Simulation summary

PBE run on SrHfO3 in Imma, Bi substituting for Sr, 1 in 6 (remark: doubtful: the cells may differ in a second way, such as a distortion that only some of them made, so their differences needn't come from the stated change) finished: doped-site bond distance d_avg, averaged over the 5 nearest neighbours = 2.558 Å